DFT (PBEsol) gives the (10-10) surface of W-Co-Al compound WCo₄Al [P-3m1] (8.0 Å film) a near-Fermi-level density of states (DOS, window half-width ≈ 0.2 eV) of 1.391 states/eV per atom, a spin polarization ratio near the Fermi energy of -25.92 % and a maximum site-projected spin moment of 1.272 μ_B. HSEsol+SOC predicts that the (11-20) surface of BaRhCu2 [R3m] (6.4 Å film) has a near-Fermi-level density of states (DOS, window half-width ≈ 0.2 eV) of 0.374 states/eV per atom. DFT (r2SCAN) gives the Mn-Rh-Ni-Al compound MnRhNiAl [F-43m] a near-Fermi-level density of states (DOS, window half-width ≈ 0.2 eV) of 0.287 states/eV per atom, a ⟨vF⟩ of 6.602 10⁵ m/s, a spin polarization ratio near the Fermi energy of 28.17 % and a maximum site-projected spin moment of 3.766 μ_B. DFT (LDA) gives the (11-20) surface of Sr-Ca-Pt-Al compound SrCaPtAl [R3m] (6.5 Å film) (remark: doubtful) a near-Fermi-level density of states (DOS, window half-width ≈ 0.2 eV) of 0.839 states/eV per atom. vdW-DF-C09 gives the (001) surface of Pd2Au3In2 [C2/m] (13.2 Å film) (remark: doubtful) a near-Fermi-level density of states (DOS, window half-width ≈ 0.2 eV) of 0.323 states/eV per atom. DFT (PBEsol) gives HfFeGe (hafnium iron germanide) [P4/nmm] a near-Fermi-level density of states (DOS, window half-width ≈ 0.2 eV) of 0.609 states/eV per atom, an arithmetic mean of the Voigt and Reuss shear moduli of 73.17 GPa, a polycrystalline Young's modulus (Hill) of 189.5 GPa, a second-order elastic constant C11 of 226.0 GPa, a second-order elastic constant C12 of 85.00 GPa and a second-order elastic constant C13 of 129.3 GPa. vdW-DF predicts that the (11-20) surface of CaPtP [P-6m2] (4.0 Å film) has a near-Fermi-level density of states (DOS, window half-width ≈ 0.2 eV) of 0.761 states/eV per atom. DFT (r2SCAN) predicts that the (110) surface of Zr-Zn-Al compound Zr₄Zn₃Al [P4/mmm] (8.6 Å film) has a near-Fermi-level density of states (DOS, window half-width ≈ 0.2 eV) of 0.886 states/eV per atom. DFT (LDA) gives a (0001) film of Mg4PdZn2 (about 7 Å thick (on the ordered crystal's own axes), with Cd for the outermost Mg) a near-Fermi-level density of states (DOS, window half-width ≈ 0.2 eV) of 0.404 states/eV per atom. DFT (PBEsol) predicts that the (010) surface of La₃Ga₂Ge₄ (lanthanum gallium germanide) [C2/m] (8.5 Å film) has a near-Fermi-level density of states (DOS, window half-width ≈ 0.2 eV) of 0.442 states/eV per atom. optB88-vdW predicts that the (110) surface of Fe-Co-Al compound Fe₂CoAl [F-43m] (4.0 Å film) has a near-Fermi-level density of states (DOS, window half-width ≈ 0.2 eV) of 0.985 states/eV per atom, a spin polarization ratio near the Fermi energy of -42.91 % and a maximum site-projected spin moment of 2.434 μ_B. optPBE-vdW gives a slab model of the (110) surface of Y-Ru-Cu compound Y₅RuCu₄ (about 7 Å thick, with Ag for the outermost Cu) a near-Fermi-level density of states (DOS, window half-width ≈ 0.2 eV) of 0.894 states/eV per atom. r2SCAN+D3(BJ)-ATM gives the (010) surface of Ti-Nb compound Ti₅Nb [Amm2] (6.5 Å film) a near-Fermi-level density of states (DOS, window half-width ≈ 0.2 eV) of 1.472 states/eV per atom. mBEEF gives the Ti-W-Ru compound Ti₅WRu₄ [P4/mmm] a near-Fermi-level density of states (DOS, window half-width ≈ 0.2 eV) of 0.450 states/eV per atom. DFT (PBEsol) predicts that the (100) surface of Mo-Pd compound MoPd₃ [I4/mmm] (5.7 Å film) has a near-Fermi-level density of states (DOS, window half-width ≈ 0.2 eV) of 1.248 states/eV per atom. DFT (r2SCAN) predicts that the (11-20) surface of LiSrZnF₆ (lithium strontium zinc fluoride) [P312] (7.7 Å film) has a near-Fermi-level density of states (DOS, window half-width ≈ 0.2 eV) of 0.837 states/eV per atom. hybrid DFT (HSE06) predicts that the (101) surface of eta-Mn3N2 [I4/mmm] (10.9 Å film) (remark: not the ground state) has a near-Fermi-level density of states (DOS, window half-width ≈ 0.2 eV) of 0.157 states/eV per atom, a spin polarization ratio near the Fermi energy of -61.45 % and a maximum site-projected spin moment of 3.999 μ_B. MS-B86bl gives the Ba-In-Ga compound BaIn₂Ga₂ [I4/mmm] a near-Fermi-level density of states (DOS, window half-width ≈ 0.2 eV) of 0.244 states/eV per atom. r2SCAN+SOC gives Pt3Sn [P63/mmc] a near-Fermi-level density of states (DOS, window half-width ≈ 0.2 eV) of 0.445 states/eV per atom. DFT (PBEsol) gives the Sm₂SbO₂ (101) surface [I4/mmm] (3.7 Å film) a near-Fermi-level density of states (DOS, window half-width ≈ 0.2 eV) of 3.377 states/eV per atom, a spin polarization ratio near the Fermi energy of 89.30 % and a maximum site-projected spin moment of 5.148 μ_B. DFT (LDA) gives the (11-20) surface of VS (vanadium sulfide) [P-6m2] (9.3 Å film) a near-Fermi-level density of states (DOS, window half-width ≈ 0.2 eV) of 0.805 states/eV per atom, a spin polarization ratio near the Fermi energy of 0.11 % and a maximum site-projected spin moment of 1.835 μ_B. r2SCAN+SOC predicts that the (11-20) surface of TaSnSe₂ (tantalum tin selenide) [P-6m2] (10.2 Å film) (remark: doubtful) has a near-Fermi-level density of states (DOS, window half-width ≈ 0.2 eV) of 0.395 states/eV per atom. hybrid DFT (HSE06) gives the (110) surface of Ag-Zn-Ga compound AgZnGa [I4mm] (12.2 Å film) a near-Fermi-level density of states (DOS, window half-width ≈ 0.2 eV) of 0.252 states/eV per atom. DFT (r2SCAN) gives a (100) film of CaPdAuGa2 (about 8 Å thick (on the ordered crystal's own axes)) (remark: doubtful) a near-Fermi-level density of states (DOS, window half-width ≈ 0.2 eV) of 0.599 states/eV per atom.